{"compound": "Sn₂CaBa₃O₉", "space_group": "#164", "method": "DFT (r2SCAN)", "formation energy per atom [eV atom⁻¹]": -2.4}
{"compound": "Zn₉Pd₂Ca₃", "space_group": "#71", "method": "DFT (r2SCAN)", "unscreened Drude plasma frequency ħω_p [eV]": 4.80, "lowest bare plasma energy over all polarisations [eV]": 4.02, "lowest plasmon excitation energy [eV]": 11.92, "plasmonic quality factor −ε1/ε2 at 633 nm": 1.1, "solar absorptance of an opaque sample [%]": 26, "VLT (10 nm film) [%]": 32}
{"compound": "Hf₄EuLa₃O₁₄", "space_group": "#166", "method": "r2SCAN shifted to the HSE06 gap", "ordinary refractive index at 589 nm": 2.00, "real part of the refractive index for E ∥ c at 589 nm": 1.98}
{"compound": "La₃B₄", "space_group": "#71", "method": "DFT (r2SCAN)", "ρ × λ (worst axis) [×10⁻¹⁶ Ω m²]": 49.9, "spin polarization P of the electric current [%]": 1}
{"compound": "OsC₄O₄Cl₂", "space_group": "#15", "method": "r2SCAN+rVV10", "n(Cl 3p) per atom summed over filled states": 5.5, "VBM-referenced center of mass of the occupied Cl 3p partial DOS [eV]": -1.07}
{"compound": "Sn₆Nb₆Y", "space_group": "#71", "method": "DFT (r2SCAN)", "Drude plasma energy ħΩ_p [eV]": 2.35, "square root of the mean-square Fermi velocity [×10⁵ m/s]": 4.26, "ρ·λ [×10⁻¹⁶ Ω m²]": 40.5, "minimum plasma frequency [eV]": 2.27, "highest plasma frequency ωp in any direction [eV]": 2.48, "ρ0λ along the best axis [×10⁻¹⁶ Ω m²]": 34.0}
{"compound": "Al₃Au₂Ba₃", "space_group": "#63", "method": "DFT (r2SCAN)", "C_abs/V of a small sphere in water (400–700 nm) [μm²/μm³]": 22, "C_abs/V of a small sphere in water (700–1350 nm) [μm²/μm³]": 8.3}
{"compound": "AgPd₄W", "space_group": "#47", "method": "DFT (r2SCAN)", "Vzz at the W nucleus [×10²¹ V/m²]": 7.28, "electric field gradient asymmetry η at the tungsten nucleus": 0.82, "Vzz at the Ag nucleus [×10²¹ V/m²]": 2.08, "electric field gradient asymmetry η at the silver nucleus": 0.82}
{"compound": "PdMgCsCl₆", "space_group": "#5", "method": "r2SCAN+rVV10 shifted to the HSE06 gap", "zero-frequency electronic refractive index": 1.85, "electronic dielectric constant": 3.43, "index of refraction at 589 nm": 1.88, "zero-frequency electronic birefringence Δn(0)": 0.088, "589 nm birefringence": 0.075, "optical absorption edge at 1 μm⁻¹ (direct transitions only) [eV]": 1.91}
{"compound": "PdCa₂BaO₅", "space_group": "#71", "method": "DFT (r2SCAN)", "modulus of the calcium nuclear quadrupole coupling e²Qq/h [MHz]": 2.15, "highest pure quadrupole resonance frequency of calcium [MHz]": 0.450}
{"compound": "Al₅Co₂Zr", "space_group": "#139", "method": "DFT (r2SCAN)", "C_abs/V of a small sphere in water (400–700 nm) [μm²/μm³]": 13, "C_abs/V of a small sphere in water (700–1350 nm) [μm²/μm³]": 5.6}
{"compound": "IrMgNd₄", "space_group": "#216", "method": "DFT (r2SCAN)", "formation energy per atom [eV atom⁻¹]": -0.4}
{"compound": "Rb2LiRuBr6", "space_group": "C2/m", "method": "r2SCAN+rVV10", "hull distance [meV atom⁻¹]": 1, "cohesion energy [eV atom⁻¹]": 3.22, "volumetric mass density [g/cm³]": 4.37}
{"compound": "TiZrCS", "space_group": "#186", "method": "DFT (r2SCAN)", "ε″ (interband, 0.5 eV)": 52, "ε″ (interband, 0.75 eV)": 47, "ε″ (interband, 1 eV)": 35, "ε″ (interband, 1.25 eV)": 28, "ε″ (interband, 1.5 eV)": 17, "ε″ (interband, 2 eV)": 11}
{"compound": "Zn₃(PO₄)₂·4H₂O", "space_group": "#2", "method": "r2SCAN shifted to the HSE06 gap", "optical absorption edge at 1 μm⁻¹ (direct transitions only) [eV]": 6.82, "theoretical onset energy in excess of the band gap Eg [eV]": 0.82, "optical absorption edge at 10 μm⁻¹ (direct transitions only) [eV]": 7.57, "absorption coefficient at 589 nm from direct transitions [per μm]": 0.00, "ideal solar cell efficiency η (thickness L = 0.5 μm, direct absorption) [%]": 0.0}
{"compound": "ScPdBaS₃", "space_group": "#63", "method": "DFT (r2SCAN)", "average net Bader charge per Ba atom [e]": 1.46, "average net Bader charge per Pd atom [e]": 0.06, "average net Bader charge per Sc atom [e]": 1.84, "average net Bader charge per S atom [e]": -1.12}
{"compound": "SmSrCsCl₆", "space_group": "#163", "method": "r2SCAN+rVV10 shifted to the HSE06 gap", "zero-frequency electronic refractive index": 1.60, "electronic dielectric constant": 2.57, "index of refraction at 589 nm": 1.62, "zero-frequency electronic birefringence Δn(0)": 0.010, "589 nm birefringence": 0.010, "Abbe number": 43}
{"compound": "Ga₁₂Pt₇Ca₂", "space_group": "#174", "method": "DFT (r2SCAN)", "formation energy per atom [eV atom⁻¹]": -0.7}
{"compound": "Sr2NiIrO6", "space_group": "P1", "method": "hybrid DFT (HSE06)", "max abs(m) in Ni atomic spheres [Bohr magnetons]": 1.71, "max abs(m) in Ir atomic spheres [Bohr magnetons]": 1.22, "max abs(m) in O atomic spheres [Bohr magnetons]": 0.20}
{"compound": "Hf2Ir3Pt3", "space_group": "Pmmm", "method": "DFT (r2SCAN)", "cell volume per atom [Å³/atom]": 16}
{"compound": "AuPt₄Y₂Si₃", "space_group": "#115", "method": "DFT (r2SCAN)", "4d-projected local density of states at the Fermi level per eV per yttrium atom": 0.80, "5d-projected local density of states at the Fermi level per eV per platinum atom": 0.44, "5d-projected local density of states at the Fermi level per eV per gold atom": 0.15, "3p-projected local density of states at the Fermi level per eV per silicon atom": 0.49}
{"compound": "Pd₃NiO₆", "space_group": "#65", "method": "r2SCAN+U shifted to the HSE06 gap", "zero-frequency electronic refractive index": 3.39, "electronic dielectric constant": 11.5, "index of refraction at 589 nm": 3.97, "zero-frequency electronic birefringence Δn(0)": 0.298, "589 nm birefringence": 0.468, "optical absorption edge at 1 μm⁻¹ (direct transitions only) [eV]": 1.06}
{"compound": "La₆Sb₂As₃Te", "space_group": "#12", "method": "r2SCAN+rVV10", "ρ × λ (worst axis) [×10⁻¹⁶ Ω m²]": 50.7}
{"compound": "Ba3Ni4Ge4", "space_group": "Immm", "method": "DFT (r2SCAN)", "ρ × λ (worst axis) [×10⁻¹⁶ Ω m²]": 45.6}
{"compound": "IrMnCrGe", "space_group": "#216", "method": "DFT (r2SCAN)", "unscreened Drude plasma frequency ħω_p [eV]": 2.51, "lowest plasmon excitation energy [eV]": 19.87, "solar absorptance of an opaque sample [%]": 52, "VLT (10 nm film) [%]": 24, "mean ε2 over 800–2500 nm (interband only, no Drude term)": 17}
{"compound": "AgY₂C", "space_group": "#166", "method": "DFT (r2SCAN)", "magnetization [T]": 0.10, "P(EF) [%]": 60}
{"compound": "CsSbCl₄", "space_group": "#12", "method": "r2SCAN+rVV10", "elastic constant C46 [GPa]": -0.8}
{"compound": "ZnIr₂Ca₂Ge₃", "space_group": "#8", "method": "DFT (r2SCAN)", "hyperbolic bandwidth [eV]": 0.00, "mean ε2 over 800–2500 nm (interband only, no Drude term)": 33}
{"compound": "PaSr₂Na₃Se₆", "space_group": "#12", "method": "r2SCAN+rVV10", "n(Pa 6d) per atom summed over filled states": 2.8, "n(Pa 5f) per atom summed over filled states": 1.7, "VBM-referenced center of mass of the occupied Pa 5f partial DOS [eV]": -0.71, "n(Se 4p) per atom summed over filled states": 5.0, "VBM-referenced center of mass of the occupied Se 4p partial DOS [eV]": -1.20}
{"compound": "Ga₂RhTi", "space_group": "#63", "method": "DFT (r2SCAN)", "C_abs/V of a small sphere in water (400–700 nm) [μm²/μm³]": 13, "C_abs/V of a small sphere in water (700–1350 nm) [μm²/μm³]": 5.1}
{"compound": "IrPuKO₆", "space_group": "#12", "method": "DFT (r2SCAN)", "NN Ir–O separation [Å]": 1.88, "NN Pu–O separation [Å]": 1.96, "NN K–O separation [Å]": 2.89}
{"compound": "AgPdSc₂", "space_group": "#123", "method": "DFT (r2SCAN)", "incompressibility [GPa]": 103}